We ran DFT (PBEsol) on trigonal CaMgPd2Ge2 (P-3m1, trigonal) and found that its E_f is -0.7 eV/atom.
We ran SCAN on rhombohedral ordered Mg0.5Cd0.5O (R-3m, rhombohedral) (remark: doubtful: it includes the strain energy of another functional's geometry) and found that its E_f is -2.1 eV/atom.
When orthorhombic ZrPSe (Immm, orthorhombic) is calculated with DFT (r2SCAN), the E_f is -1.3 eV/atom.
We ran hybrid DFT (HSE06) on tetragonal MgTiZn (P4/nmm, tetragonal) and found that its E_f is -0.1 eV/atom.